Computed values

Mo on Ta's site in amorphous TaN, mean over sites / DFT (r2SCAN) (remark: not checked against measurements; a learned potential made the glass; some hops don't start from their lowest state; some hops differ from the host atom's; sites were chosen for an easy hop of the host's atom) / binding energy to a neighbouring Ta vacancy (positive if they attract): -0.32 eV
substitutional Ru on the Ta site in amorphous Ta50N32O18, arithmetic mean over sites / RPBE on r2SCAN geometries (remark: not checked against measurements; a learned potential made the glass; some hops differ from the host atom's; sites were chosen for an easy hop of the host's atom) / binding energy to a neighbouring Ta vacancy (positive if they attract): -0.29 eV